Calculated properties

Ba8In8O19 (Cm) by HSE -> volume 17.3 Å³/atom
Pd5B (P21/c) by r2SCAN, for the best-conducting or the mean polarisation (remark: above a zero of ε1 at 5.35 eV that is too damped to count) -> energy of the lowest plasmon for the best-conducting or the mean polarisation 22.90 eV
Sc4AlN3 (P63/mmc) by r2SCAN, harmonic -> top of the phonon spectrum by r2SCAN 606 cm⁻¹, lowest phonon among the waves that double the cell (negative if imaginary) by r2SCAN 34 cm⁻¹, ratio of the lowest phonon gap's upper edge to its lower (1 if there is no gap) by r2SCAN 1, harmonic heat capacity per volume at 298 K by r2SCAN 2.381 MJ/(m³·K)
half-Heusler ZrIrAs (F-43m) by Boltzmann equation in r2SCAN -> ratio of the best direction's lattice thermal conductivity to the worst's at 300 K by the Boltzmann equation in r2SCAN 1.00, lattice thermal conductivity in its worst direction at 300 K by the Boltzmann equation in r2SCAN 12.48 W/(m K), mean width of the phonons, as a share of their frequency, in r2SCAN at 300 K 0.6 %, mean lattice thermal conductivity at 300 K by the Boltzmann equation in r2SCAN 12.48 W/(m K)